Relaxed structures from a DFT study of Ta on In's site in InP (F-43m)

They can include metastable forms and reference structures, such as a clean host or a free molecule. Learned potentials proposed many of the starting structures, and made any amorphous part.

A periodic cell (In127P128Ta, charge +2), relaxed in r2SCAN:
256
Lattice="-11.8135 11.8135 11.8135 11.8135 -11.8135 11.8135 11.8135 11.8135 -11.8135" pbc="T T T"
In 11.769 8.844 -8.844
In 8.843 11.769 -8.844
P 7.381 7.381 -7.381
P 13.293 7.401 -7.401
P 10.34 10.341 -7.368
P 7.4 13.293 -7.401
In 5.901 5.902 -5.902
In 11.807 5.913 -5.913
In 8.848 8.849 -5.892
In 5.912 11.808 -5.913
P 7.379 4.428 -4.428
P 13.29 4.439 -4.439
P 4.427 7.38 -4.428
P 10.337 7.383 -4.428
P 7.383 10.338 -4.428
P 4.438 13.291 -4.439
In 11.813 2.959 -2.959
In 17.705 2.965 -2.965
In 8.858 5.903 -2.951
In 14.764 5.911 -2.956
In 5.902 8.858 -2.951
In 2.959 11.813 -2.959
In 5.91 14.764 -2.956
In 2.964 17.706 -2.965
In 5.913 2.949 -2.949
In 2.948 5.914 -2.949
In 11.811 8.858 -2.944
In 8.857 11.811 -2.944
P 7.393 1.478 -1.478
P 13.286 1.48 -1.48
P 19.18 1.473 -1.473
P 4.412 4.413 -1.48
P 10.339 4.432 -1.478
P 16.241 4.43 -1.476
P 1.478 7.394 -1.478
P 7.374 7.375 -1.478
P 13.291 7.382 -1.474
P 4.431 10.339 -1.478
P 10.333 10.334 -1.473
P 1.479 13.286 -1.48
P 7.381 13.292 -1.474
P 4.43 16.241 -1.476
P 1.472 19.181 -1.473
P 1.388 1.388 -1.388
Ta 0 0 0
In 5.937 0 0
In 11.813 0 0
In 17.689 0 0
In 2.969 2.97 0.044
In 8.869 2.956 0.002
In 14.757 2.956 -0.002
In -0.001 5.937 0
In 5.9 5.901 0.005
In 11.813 5.907 0
In 2.955 8.87 0.002
In 8.854 8.854 0
In -0.001 11.814 0
In 5.906 11.814 0
In 2.955 14.757 -0.002
In -0.001 17.69 0
P 1.388 -1.388 1.388
P -1.389 1.388 1.388
P 7.393 -1.478 1.478
P 13.286 -1.48 1.48
P 19.181 -1.473 1.473
P 4.446 1.473 1.473
P 10.34 1.48 1.48
P 16.233 1.478 1.478
P 1.472 4.446 1.473
P 7.385 4.431 1.475
P 13.287 4.432 1.478
P -1.479 7.394 1.478
P 4.43 7.386 1.475
P 10.335 7.382 1.474
P 1.479 10.341 1.48
P 7.381 10.335 1.474
P -1.48 13.286 1.48
P 4.431 13.288 1.478
P 1.478 16.233 1.478
P -1.473 19.181 1.473
In 5.913 -2.949 2.949
In 17.713 2.949 2.948
In -2.949 5.914 2.948
In 11.815 8.858 2.944
In 8.857 11.816 2.944
In 2.948 17.713 2.949
In 11.813 -2.959 2.959
In 17.705 -2.964 2.964
In 2.969 0.045 2.97
In 8.869 0.002 2.956
In 14.757 -0.002 2.956
In 0.044 2.97 2.97
In 5.921 2.965 2.964
In 11.813 2.959 2.959
In 2.964 5.922 2.964
In 8.862 5.911 2.955
In 14.768 5.903 2.951
In 0.002 8.87 2.956
In 5.91 8.863 2.955
In -2.96 11.813 2.959
In 2.959 11.814 2.959
In -0.003 14.757 2.956
In 5.903 14.769 2.951
In -2.965 17.706 2.965
P 7.379 -4.428 4.428
P 13.29 -4.439 4.439
P 4.412 -1.479 4.413
P 10.339 -1.478 4.432
P 16.241 -1.475 4.43
P 1.472 1.473 4.446
P 7.385 1.476 4.43
P 13.287 1.478 4.432
P -1.48 4.413 4.413
P 4.432 4.432 4.432
P 10.336 4.439 4.439
P 16.247 4.428 4.428
P -4.428 7.38 4.428
P 1.475 7.386 4.43
P 7.385 7.386 4.434
P 13.289 7.383 4.427
P -1.479 10.339 4.432
P 4.438 10.336 4.439
P 10.335 10.335 4.42
P -4.439 13.291 4.439
P 1.478 13.288 4.432
P 7.383 13.289 4.427
P -1.476 16.241 4.43
P 4.427 16.247 4.428
In 5.901 -5.902 5.902
In 11.807 -5.913 5.913
In 8.858 -2.951 5.903
In 14.764 -2.955 5.91
In 2.948 -2.949 5.914
In -0.001 0 5.937
In 5.9 0.006 5.901
In 11.813 0 5.907
In -2.949 2.949 5.914
In 2.964 2.965 5.921
In 8.862 2.956 5.91
In 14.768 2.951 5.903
In -5.903 5.902 5.902
In 0.005 5.901 5.901
In 5.911 5.912 5.911
In 11.819 5.913 5.913
In -2.951 8.858 5.903
In 2.955 8.863 5.91
In 8.864 8.865 5.9
In -5.913 11.808 5.913
In -0.001 11.814 5.907
In 5.912 11.819 5.913
In -2.956 14.764 5.91
In 2.95 14.769 5.903
P 7.381 -7.381 7.381
P 13.293 -7.401 7.401
P 4.427 -4.428 7.38
P 10.337 -4.427 7.383
P 1.478 -1.478 7.394
P 7.374 -1.477 7.375
P 13.291 -1.474 7.382
P -1.479 1.478 7.394
P 4.43 1.476 7.386
P 10.335 1.474 7.382
P -4.428 4.428 7.38
P 1.475 4.431 7.386
P 7.385 4.434 7.386
P 13.289 4.428 7.383
P -7.382 7.381 7.381
P -1.478 7.375 7.375
P 4.433 7.386 7.386
P 10.333 7.401 7.401
P -4.428 10.338 7.383
P 1.474 10.335 7.382
P 7.4 10.334 7.401
P -7.401 13.293 7.401
P -1.475 13.292 7.382
P 4.427 13.289 7.383
In 11.769 -8.844 8.844
In 8.848 -5.892 8.849
In -5.893 8.849 8.849
In 11.858 8.844 8.844
In -8.844 11.769 8.844
In 8.843 11.858 8.844
In 5.903 -2.951 8.858
In 11.811 -2.944 8.858
In 2.955 0.002 8.87
In 8.854 0 8.854
In 11.815 2.944 8.858
In 0.002 2.956 8.87
In 5.91 2.956 8.863
In -2.951 5.903 8.858
In 2.955 5.911 8.863
In 8.864 5.9 8.865
In 0 8.854 8.854
In 5.899 8.865 8.865
In -2.944 11.811 8.858
In 2.943 11.816 8.858
P 10.34 -7.367 10.341
P 7.383 -4.427 10.338
P 4.431 -1.478 10.339
P 10.333 -1.472 10.334
P 1.479 1.48 10.341
P 7.381 1.474 10.335
P -1.479 4.432 10.339
P 4.438 4.439 10.336
P 10.335 4.42 10.335
P -4.428 7.383 10.338
P 1.474 7.382 10.335
P 7.4 7.401 10.334
P -7.368 10.341 10.341
P -1.473 10.334 10.334
P 4.419 10.335 10.335
P 10.425 10.425 10.425
In 8.843 -8.844 11.769
In 5.912 -5.913 11.808
In 2.959 -2.959 11.813
In 8.857 -2.944 11.811
In -0.001 0 11.813
In 5.906 0 11.813
In 8.857 2.944 11.816
In -2.96 2.959 11.813
In 2.959 2.959 11.814
In -5.913 5.913 11.808
In -0.001 5.907 11.813
In 5.912 5.913 11.819
In -8.844 8.844 11.769
In -2.944 8.858 11.811
In 2.943 8.858 11.816
In 8.843 8.844 11.858
P 7.4 -7.401 13.293
P 4.438 -4.439 13.291
P 1.479 -1.48 13.286
P 7.381 -1.474 13.292
P -1.48 1.48 13.286
P 4.431 1.478 13.288
P -4.439 4.439 13.291
P 1.478 4.432 13.288
P 7.383 4.428 13.289
P -7.401 7.401 13.293
P -1.475 7.382 13.292
P 4.427 7.383 13.289
In 5.91 -2.955 14.764
In 2.955 -0.002 14.757
In -0.003 2.956 14.757
In 5.903 2.951 14.769
In -2.956 5.91 14.764
In 2.95 5.903 14.769
P 4.43 -1.475 16.241
P 1.478 1.478 16.233
P -1.476 4.43 16.241
P 4.427 4.428 16.247
In 2.964 -2.965 17.705
In -0.001 0 17.69
In 2.948 2.949 17.713
In -2.965 2.965 17.706
P 1.472 -1.473 19.181
P -1.473 1.473 19.181

A periodic cell (In127P128Ta, charge +1, net moment 1 μB), relaxed in r2SCAN:
256
Lattice="-11.8135 11.8135 11.8135 11.8135 -11.8135 11.8135 11.8135 11.8135 -11.8135" pbc="T T T"
P 7.381 7.382 -7.382
P 10.341 10.341 -7.382
In 5.904 5.904 -5.903
In 8.856 8.857 -5.904
P 7.381 4.429 -4.428
P 13.289 4.439 -4.44
P 4.428 7.382 -4.428
P 10.338 7.385 -4.433
P 7.384 10.338 -4.433
P 4.438 13.289 -4.44
In 11.813 2.96 -2.959
In 17.711 2.959 -2.96
In 8.86 5.907 -2.954
In 14.764 5.911 -2.958
In 5.906 8.861 -2.954
In 11.812 8.86 -2.951
In 2.959 11.814 -2.959
In 8.859 11.813 -2.951
In 5.91 14.764 -2.957
In 2.959 17.711 -2.96
In 5.912 2.954 -2.946
In 2.953 5.912 -2.946
P 7.39 1.478 -1.476
P 13.286 1.48 -1.479
P 19.185 1.477 -1.475
P 4.426 4.426 -1.474
P 10.338 4.433 -1.478
P 16.24 4.432 -1.478
P 1.478 7.391 -1.476
P 7.381 7.382 -1.478
P 13.29 7.384 -1.476
P 4.432 10.339 -1.478
P 10.336 10.336 -1.476
P 1.48 13.287 -1.479
P 7.383 13.291 -1.476
P 4.432 16.24 -1.478
P 1.476 19.185 -1.475
P 1.413 1.414 -1.38
Ta -0.001 0 0
In 5.922 0 0
In 11.813 0 0
In 17.704 0 0
In 2.963 2.963 0.021
In 8.866 2.957 0.002
In 14.76 2.957 -0.002
In -0.001 5.923 0
In 5.907 5.908 0.005
In 11.813 5.909 0
In 2.956 8.866 0.002
In 8.858 8.859 0
In -0.001 11.814 0
In 5.908 11.814 0
In 2.956 14.761 -0.002
In -0.001 17.704 0
P 13.286 -1.48 1.479
P 19.185 -1.477 1.475
P 4.441 1.477 1.475
P 10.34 1.48 1.479
P 16.236 1.478 1.476
P 1.476 4.442 1.475
P 7.386 4.432 1.479
P 13.288 4.433 1.479
P 4.432 7.387 1.479
P 10.336 7.384 1.477
P 1.48 10.34 1.479
P 7.383 10.336 1.477
P -1.481 13.287 1.479
P 4.432 13.288 1.479
P 1.478 16.236 1.476
P -1.478 19.185 1.475
In 2.952 0.023 2.946
In 20.674 -0.024 2.946
In 0.023 2.952 2.946
In 17.714 2.954 2.946
In 2.953 17.715 2.946
In -0.024 20.675 2.946
In 11.813 -2.96 2.959
In 17.711 -2.959 2.961
In 8.866 0.001 2.953
In 14.76 -0.001 2.953
In 5.915 2.959 2.96
In 11.813 2.959 2.959
In 2.959 5.916 2.961
In 8.862 5.911 2.958
In 14.766 5.907 2.954
In 0.001 8.866 2.953
In 5.91 8.863 2.958
In 11.814 8.86 2.951
In -2.96 11.814 2.959
In 2.959 11.813 2.959
In 8.859 11.814 2.951
In -0.002 14.761 2.953
In 5.906 14.767 2.954
In -2.96 17.711 2.96
P 7.381 -4.429 4.428
P 13.289 -4.439 4.44
P 4.414 -1.478 4.407
P 10.338 -1.477 4.43
P 16.24 -1.477 4.43
P 1.472 1.472 4.432
P 7.386 1.476 4.43
P 13.288 1.477 4.43
P 19.212 1.478 4.407
P -1.479 4.415 4.407
P 4.431 4.432 4.431
P 10.337 4.439 4.44
P 16.245 4.429 4.428
P -4.43 7.382 4.428
P 1.476 7.387 4.43
P 7.386 7.387 4.437
P 13.288 7.385 4.433
P -1.478 10.339 4.43
P 4.438 10.338 4.44
P 10.335 10.336 4.429
P -4.439 13.289 4.44
P 1.477 13.289 4.43
P 7.384 13.289 4.433
P -1.477 16.24 4.43
P 4.428 16.245 4.428
P 1.477 19.213 4.407
In 5.904 -5.904 5.903
In 11.81 -5.915 5.919
In 8.859 -2.951 5.904
In 14.764 -2.955 5.91
In 2.949 -2.949 5.903
In -0.001 0 5.92
In 5.898 0.003 5.895
In 11.813 0 5.907
In 17.728 -0.003 5.895
In -2.95 2.949 5.903
In 2.956 2.957 5.909
In 8.862 2.954 5.91
In 14.768 2.951 5.904
In -5.905 5.904 5.903
In 0.002 5.898 5.895
In 5.909 5.909 5.91
In 11.816 5.915 5.919
In -2.952 8.859 5.904
In 2.954 8.862 5.91
In 8.864 8.864 5.911
In -5.915 11.811 5.919
In 0 11.814 5.907
In 5.914 11.816 5.919
In -2.955 14.765 5.91
In 2.951 14.768 5.904
In -0.003 17.729 5.895
P 7.381 -7.382 7.382
P 13.291 -7.399 7.407
P 4.426 -4.427 7.377
P 10.337 -4.427 7.384
P 1.477 -1.478 7.385
P 7.374 -1.476 7.374
P 13.29 -1.475 7.383
P -1.478 1.478 7.385
P 4.428 1.475 7.381
P 10.336 1.475 7.383
P -4.427 4.427 7.377
P 1.475 4.428 7.381
P 7.384 4.432 7.385
P 13.29 4.427 7.384
P -7.382 7.382 7.382
P -1.476 7.375 7.374
P 4.431 7.385 7.386
P 10.335 7.399 7.407
P -4.427 10.337 7.384
P 1.474 10.336 7.383
P 7.398 10.336 7.407
P -7.399 13.291 7.407
P -1.475 13.291 7.383
P 4.426 13.29 7.384
In 11.789 -8.861 8.867
In 8.854 -5.898 8.853
In 5.902 -2.951 8.856
In 11.812 -2.947 8.86
In 2.953 0.001 8.863
In 8.854 0 8.855
In 11.814 2.947 8.86
In 0 2.954 8.863
In 5.906 2.953 8.86
In -2.951 5.903 8.856
In 2.952 5.907 8.86
In 8.859 5.902 8.868
In -5.898 8.854 8.853
In -0.001 8.854 8.855
In 5.901 8.86 8.868
In 11.837 8.861 8.867
In -8.862 11.79 8.867
In -2.948 11.812 8.86
In 2.947 11.815 8.86
In 8.861 11.837 8.867
P 10.336 -7.372 10.338
P 7.381 -4.427 10.335
P 4.429 -1.477 10.337
P 10.333 -1.473 10.335
P 1.477 1.477 10.337
P 7.38 1.475 10.335
P -1.478 4.43 10.337
P 4.431 4.432 10.336
P 10.335 4.423 10.338
P -4.427 7.381 10.335
P 1.474 7.381 10.335
P 7.386 7.387 10.34
P -7.372 10.337 10.338
P -1.474 10.333 10.335
P 4.422 10.335 10.338
P 10.399 10.399 10.433
In 8.849 -8.85 11.793
In 5.905 -5.905 11.809
In 2.954 -2.954 11.814
In 8.856 -2.947 11.812
In -0.001 0 11.814
In 5.904 0 11.814
In 8.856 2.947 11.815
In -2.955 2.954 11.814
In 2.954 2.954 11.814
In -5.906 5.906 11.809
In -0.001 5.905 11.814
In 5.905 5.906 11.819
In -8.851 8.85 11.793
In -2.948 8.857 11.812
In 2.947 8.857 11.816
In 8.849 8.85 11.834
P 10.399 -10.399 13.194
P -10.4 10.4 13.194
P 7.386 -7.387 13.287
P 4.431 -4.432 13.292
P 10.335 -4.423 13.289
P 1.477 -1.477 13.29
P 7.38 -1.475 13.292
P -1.478 1.477 13.29
P 4.429 1.477 13.29
P -4.432 4.432 13.292
P 1.477 4.43 13.29
P 7.381 4.427 13.292
P -7.388 7.387 13.287
P -1.475 7.381 13.292
P 4.426 7.381 13.292
P -4.423 10.335 13.289
In 8.859 -5.902 14.76
In 5.906 -2.953 14.768
In 2.953 -0.001 14.764
In -0.001 2.954 14.765
In 5.902 2.951 14.771
In -2.953 5.907 14.768
In 2.95 5.903 14.771
In -5.902 8.86 14.76
P 4.428 -1.475 16.247
P 1.477 1.478 16.242
P -1.476 4.429 16.247
P 4.426 4.427 16.251
In 2.956 -2.957 17.718
In -0.001 0 17.708
In 2.949 2.949 17.725
In -2.958 2.957 17.718
P 1.472 -1.472 19.195
P -1.473 1.472 19.195

A periodic cell (In127P128Ta, net moment 2 μB), relaxed in r2SCAN:
256
Lattice="-11.8135 11.8135 11.8135 11.8135 -11.8135 11.8135 11.8135 11.8135 -11.8135" pbc="T T T"
In 11.813 8.872 -8.872
In 8.872 11.814 -8.872
P 7.383 7.383 -7.383
P 13.288 7.392 -7.392
P 10.337 10.337 -7.383
P 7.392 13.289 -7.392
In 5.906 5.907 -5.906
In 11.812 5.912 -5.912
In 8.86 8.861 -5.908
In 5.912 11.813 -5.912
P 7.381 4.429 -4.429
P 13.289 4.434 -4.434
P 4.429 7.382 -4.429
P 10.336 7.384 -4.43
P 7.383 10.336 -4.43
P 4.433 13.29 -4.434
In 5.905 2.952 -2.951
In 11.813 2.955 -2.955
In 17.721 2.953 -2.953
In 2.951 5.905 -2.951
In 8.859 5.906 -2.953
In 14.766 5.907 -2.954
In 5.906 8.86 -2.953
In 11.813 8.86 -2.953
In 2.955 11.814 -2.955
In 8.86 11.814 -2.953
In 5.907 14.767 -2.954
In 2.953 17.721 -2.953
P 7.384 1.476 -1.476
P 13.289 1.478 -1.477
P 19.196 1.477 -1.476
P 4.421 4.422 -1.475
P 10.337 4.43 -1.477
P 16.243 4.43 -1.477
P 1.476 7.384 -1.476
P 7.379 7.38 -1.476
P 13.29 7.383 -1.476
P 4.43 10.337 -1.477
P 10.336 10.336 -1.476
P 1.477 13.29 -1.477
P 7.383 13.291 -1.476
P 4.429 16.244 -1.477
P 1.476 19.196 -1.476
P 1.415 1.415 -1.415
Ta 0 0 0
In 5.906 0 0
In 11.813 0 0
In 17.721 0 0
In 2.942 2.942 0
In 8.86 2.954 0
In 14.766 2.953 0
In 0 5.906 0
In 5.901 5.902 0.001
In 11.813 5.907 0
In 2.953 8.861 0
In 8.858 8.858 0
In 0 11.813 0
In 5.906 11.814 0
In 2.953 14.767 0
In 0 17.721 0
P 1.415 -1.414 1.415
P -1.415 1.415 1.415
P 7.384 -1.476 1.477
P 13.289 -1.478 1.478
P 19.196 -1.476 1.477
P 4.431 1.477 1.477
P 10.337 1.478 1.478
P 16.242 1.476 1.476
P 1.476 4.431 1.477
P 7.383 4.43 1.478
P 13.289 4.43 1.477
P -1.476 7.384 1.477
P 4.43 7.384 1.478
P 10.336 7.384 1.477
P 1.477 10.337 1.478
P 7.383 10.337 1.477
P -1.478 13.29 1.478
P 4.43 13.29 1.477
P 1.476 16.243 1.476
P -1.477 19.197 1.477
In 2.942 0 2.942
In 0 2.942 2.942
In 5.905 -2.952 2.952
In 11.813 -2.956 2.956
In 17.721 -2.953 2.953
In 8.86 0 2.954
In 14.766 0 2.954
In 5.905 2.953 2.953
In 11.812 2.956 2.956
In 17.721 2.952 2.952
In -2.952 5.905 2.952
In 2.953 5.906 2.953
In 8.86 5.908 2.955
In 14.767 5.906 2.954
In 0 8.86 2.954
In 5.907 8.86 2.955
In 11.813 8.86 2.953
In -2.956 11.814 2.956
In 2.955 11.813 2.956
In 8.86 11.814 2.953
In 0 14.767 2.954
In 5.906 14.768 2.954
In -2.953 17.722 2.953
In 2.951 17.722 2.952
P 7.381 -4.429 4.429
P 13.289 -4.434 4.434
P 4.421 -1.475 4.422
P 10.336 -1.477 4.43
P 16.243 -1.477 4.43
P 1.476 1.477 4.431
P 7.383 1.478 4.43
P 13.289 1.477 4.43
P -1.475 4.421 4.421
P 4.43 4.431 4.431
P 10.337 4.434 4.434
P 16.245 4.429 4.429
P -4.429 7.381 4.429
P 1.477 7.384 4.43
P 7.384 7.385 4.433
P 13.29 7.384 4.43
P -1.477 10.337 4.43
P 4.434 10.338 4.434
P 10.337 10.337 4.43
P -4.434 13.29 4.434
P 1.476 13.29 4.431
P 7.383 13.291 4.43
P -1.478 16.244 4.43
P 4.428 16.246 4.429
In 5.906 -5.906 5.907
In 11.812 -5.912 5.912
In 2.951 -2.951 5.906
In 8.859 -2.953 5.906
In 14.767 -2.954 5.908
In 0 0 5.906
In 5.901 0.001 5.902
In 11.813 0 5.907
In -2.952 2.952 5.905
In 2.953 2.953 5.906
In 8.86 2.954 5.908
In 14.767 2.953 5.906
In -5.907 5.906 5.906
In 0.001 5.902 5.902
In 5.907 5.907 5.908
In 11.814 5.912 5.912
In -2.954 8.859 5.906
In 2.954 8.86 5.908
In 8.862 8.862 5.909
In -5.912 11.813 5.912
In 0 11.813 5.907
In 5.912 11.815 5.912
In -2.955 14.767 5.908
In 2.953 14.768 5.906
P 7.383 -7.383 7.383
P 13.288 -7.392 7.392
P 4.428 -4.429 7.382
P 10.336 -4.43 7.384
P 1.476 -1.476 7.384
P 7.379 -1.476 7.38
P 13.29 -1.476 7.383
P -1.476 1.476 7.384
P 4.43 1.478 7.384
P 10.336 1.476 7.384
P -4.429 4.429 7.381
P 1.477 4.43 7.384
P 7.384 4.432 7.385
P 13.291 4.43 7.384
P -7.383 7.383 7.383
P -1.477 7.38 7.38
P 4.432 7.385 7.385
P 10.338 7.392 7.393
P -4.431 10.336 7.384
P 1.476 10.336 7.384
P 7.392 10.339 7.393
P -7.392 13.289 7.392
P -1.477 13.291 7.383
P 4.43 13.291 7.384
In 11.813 -8.872 8.872
In 8.86 -5.908 8.861
In 5.905 -2.954 8.86
In 11.813 -2.953 8.86
In 2.953 0 8.861
In 8.858 0 8.858
In 0 2.954 8.861
In 5.907 2.954 8.86
In 11.813 2.953 8.86
In -2.954 5.906 8.86
In 2.954 5.908 8.86
In 8.862 5.908 8.862
In -5.909 8.861 8.861
In -0.001 8.858 8.858
In 5.908 8.862 8.862
In 11.814 8.872 8.872
In -8.872 11.813 8.872
In -2.954 11.813 8.86
In 2.953 11.814 8.86
In 8.872 11.814 8.872
P 10.337 -7.383 10.337
P 7.383 -4.43 10.336
P 4.43 -1.477 10.337
P 10.336 -1.476 10.336
P 1.477 1.478 10.338
P 7.383 1.476 10.337
P -1.477 4.43 10.337
P 4.434 4.434 10.338
P 10.337 4.429 10.338
P -4.431 7.384 10.336
P 1.476 7.383 10.337
P 7.392 7.392 10.339
P -7.383 10.337 10.337
P -1.477 10.336 10.336
P 4.429 10.337 10.338
P 10.399 10.399 10.399
In 8.872 -8.872 11.814
In 5.912 -5.912 11.813
In 2.955 -2.955 11.814
In 8.86 -2.953 11.814
In 0 0 11.814
In 5.906 0 11.814
In -2.956 2.956 11.814
In 2.955 2.956 11.813
In 8.86 2.953 11.814
In -5.913 5.912 11.813
In -0.001 5.907 11.814
In 5.912 5.912 11.815
In -8.872 8.872 11.814
In -2.954 8.86 11.814
In 2.953 8.86 11.814
In 8.872 8.872 11.814
P 7.392 -7.392 13.289
P 4.433 -4.434 13.29
P 1.477 -1.478 13.29
P 7.383 -1.477 13.291
P -1.478 1.478 13.29
P 4.43 1.477 13.29
P -4.434 4.434 13.29
P 1.477 4.43 13.29
P 7.383 4.43 13.291
P -7.393 7.392 13.289
P -1.477 7.383 13.291
P 4.43 7.384 13.291
In 5.907 -2.954 14.767
In 2.953 0 14.767
In -0.001 2.954 14.767
In 5.906 2.954 14.768
In -2.955 5.908 14.767
In 2.953 5.906 14.768
P 4.43 -1.477 16.244
P 1.476 1.476 16.243
P -1.478 4.43 16.244
P 4.429 4.429 16.246
In 2.953 -2.953 17.722
In 0 0 17.721
In -2.953 2.953 17.722
In 2.951 2.952 17.722
P 1.476 -1.476 19.196
P -1.477 1.477 19.197
